Calculations on CoIrAgAl$_3$ in I4/mmm, no. 139 with vdW-DF3-opt1 yield a near-Fermi-level density of states (DOS, window half-width ≈ 0.4 eV) of 0.379 states/eV per atom.

Calculations on LaY$_3$Ag$_2$ in P4/mmm, no. 123 (uniaxial [110] strain of +3.6%, laterally clamped) with r²SCAN yield a mean nearest-neighbour distance of 3.208 angstrom, a shortest Y–neighbor distance in the first coordination shell of 3.101 angstrom and a distance from yttrium to the furthest atom in its first coordination sphere of 3.229 angstrom.

Calculations on C$_4$H$_8$N$_2$O$_2$Se in P$\bar{1}$, no. 2 with HSE06+D3 yield a theoretical energy band gap of 3.4 eV.

Calculations on Na4CdAs2 in R-3m with PBEsol yield a theoretical energy band gap of 0.4 eV.